Simulation summary

r2SCAN gives La$_{4}$YTi$_{4}$N$_{10}$ (space group #8) a net magnetic moment μ of 0.0 Bohr magnetons per atom. r2SCAN predicts that MoNi$_{4}$P (space group #51) has a mean atomic volume of 11 A^3/atom. r²SCAN+U predicts that Cu$_{3}$ZnFe$_{8}$O$_{16}$ (space group #1) has an enthalpy of formation of -1.5 eV/atom. r2SCAN gives LiAg$_{2}$F$_{6}$ (space group #15) a G-modulus of 21 GPa and a Young's modulus of 57 GPa. r2SCAN predicts that HP-Bi$_{2}$O$_{3}$ (space group #159) has a decomposition energy (negative if stable) of 35 meV atom⁻¹. PBEsol gives Zr2Fe2Sn (space group P4/mbm) a mean atomic volume of 17 A^3/atom. r²SCAN+rVV10 predicts that BiTeF (space group #156) has an enthalpy of formation of -1.2 eV/atom. r²SCAN+rVV10 gives PbTiO4 (space group P2/c) a mean atomic volume of 12 A^3/atom. spin-polarised G₀W₀@HSE06 predicts that ZnFeO$_{2}$ (space group #43) (start: HSE06) has an energy of the lowest unoccupied d state relative to the CBM (G0W0 on HSE06) of 2.98 eV. r²SCAN+rVV10 gives YAu3P2 (space group C2/m) an enthalpy of formation of -0.4 eV/atom. r2SCAN predicts that Mn$_{7}$Se$_{8}$ (space group #115) has an enthalpy of formation of -0.8 eV/atom. r²SCAN+U predicts that Nb$_{3}$MoO$_{8}$ (space group #8) has a bulk modulus B$_{0}$ of 166 GPa.